DFT results

| Crystal | Symmetry | Case | Method | Remark | Result |
|---|---|---|---|---|---|
| clean Si0.5Ge0.5(100)-p(2×2) with buckled dimers | - | O atom (bonded to O, and to Si of the surface) of intact adsorbed O3, coverage 0.82 × 10¹⁴ cm⁻² | r2SCAN ΔSCF on r2SCAN+rVV10 geometries | one random arrangement of the alloy; at best metastable, as a reacted form is lower; less sure, as electrons probably drifted into a level that the hole pulls down | core-level O 1s binding energy (from the vacuum level of the adsorbate-free surface, calibrated to one measured line) 536.06 eV |
| BSG (Si30B8O72, B:Si = 4:15) | - | reaction Si-O + H2 → Si-H + H-O of one molecule with one Si-O bond, at one 1.62 Å bond selected for a low transition-state energy, attacked Si coordinated by 4 O, leaving O by 1 B and 1 Si, Si–O–B angle 136° | r2SCAN on r2SCAN+rVV10 geometries | barely checked against measurements; the glass is a bond-switching model; probably about 0.2 eV too low, to judge by coupled cluster on molecules | transition-state energy (relative to the free gas and the empty glass) 2.37 eV; activation barrier (from the molecule's lowest state beside the bond) 2.40 eV |
| bare β-Si3N4(10-10) | - | surface Si atom (bonded to H and 3 N; 0.5 Å above the adsorbate-free surface's top heavy atom) beside reacted SiH4 (split into SiH3 (on N) and H (on Si)), coverage 0.76 per nm² | HSE06 ΔSCF on r2SCAN+rVV10 geometries | its lab check passed, but had no case like this; other products may be lower | core-level Si 2p3/2 binding energy (from the vacuum level of the adsorbate-free surface, calibrated to one measured line) 107.40 eV; core-level Si 2p3/2 binding-energy shift (relative to the substrate's own line) -0.03 eV |
| HF* → F* + H* elementary step on the (111) facet of TiSi2 in the C54 structure (Si termination, 15.4 F/nm² precoverage) | - | in-plane cell area 1.36 nm² | harmonic transition-state theory on RPBE//rev-vdW-DF2 | the layer has a lower arrangement that the search missed; the surface itself rearranges; counts from the reactant's rearranged layer; may include a further rebuilding of the surface | log10 of the reaction probability per collision from the gas (300 °C, if the layer doesn't block it) -9.4 |
| monoclinic O2Zr | P21/c, No. 14 | complex formed by gallium at the zirconium position and niobium at the zirconium position, charge +1, spin 1/2, about C1 symmetry, nucleus: Nb with 7 O at 1.93 to 2.31 Å, part of the defect, 4.1 Å from the atom with the most spin | DD-PBE0 on HSE06 geometries | a lower, rearranged state exists | net spin on the atom (in its Voronoi cell) -0.001 electrons |
| chlorine-on-oxygen substitutional defect in amorphous indium-gallium-zinc oxide (In:Ga:Zn molar ratio of 10:1:1) | - | fourfold O site in the pristine host, with Ga at 1.86 Å and In at 2.18, 2.24 and 2.28 Å | DD-PBE0 | a learned potential made the glass; not checked against measurements; one site in one model; includes a lasting rearrangement of the glass | Fermi level, counted upwards from the conduction band minimum, at which the ion takes two electrons and parts into a neutral O vacancy and a distant ion (charge +1) 0.37 eV |
| a-GaZnO (Ga:Zn = 1:5) | - | O atom (neighbours Ga at 1.89 Å (which has 4 O), Zn at 1.97 Å (3 O), Zn at 2.06 Å (4 O), Zn at 2.28 Å (5 O); 2.22 Å from the defect) at an O vacancy (charge +2; the missing O was bonded to 4 Zn; nearest metals Zn at 2.1 Å, Zn at 2.4 Å, Zn at 2.6 Å, Zn at 3.0 Å and Ga at 3.2 Å), 1 eV smearing, energy calibration from the experimental ZnO peak position | r2SCAN with a full core hole | not checked against measurements; a learned potential made the glass; includes a lasting rearrangement of the glass | peak cross-section of the O K-edge absorption (1st of 4 peaks) 1.24 Mb; peak cross-section of the O K-edge absorption (2nd of 4 peaks) 0.76 Mb; peak cross-section of the O K-edge absorption (3rd of 4 peaks) 0.43 Mb; peak cross-section of the O K-edge absorption (4th of 4 peaks) 0.47 Mb |
| 4H-SiC | P63mc | O on C's site next to Si on C's site, 4H polytype, charge +1, spin 1/2, on the hexagonal site of C and the quasi-cubic site of C, about Cs symmetry, nucleus: O with 3 Si at 1.78 to 1.81 Å, part of the defect, 2.7 Å from the atom with the most spin | DD-PBE0 on HSE06 geometries | this charge is never the stable one | isotropic ¹⁷O hyperfine coupling a -140 MHz; axial ¹⁷O hyperfine coupling b (A∥ = a + 2b) -8.39 MHz; quadrupole coupling eQVzz/h of ¹⁷O 6.41 MHz; net spin on the atom (in its Voronoi cell) 0.101 electrons |